DFT results

DFT (r2SCAN) run on Al(001) contact on Si(001) with interfacial Si replaced by C, sheet concentration of 1.69×10¹⁴ atoms/cm² (remark: an idealized interface; this method failed its lab check) finished: electron Schottky barrier height = 0.64 eV, hole Schottky barrier height = 0.14 eV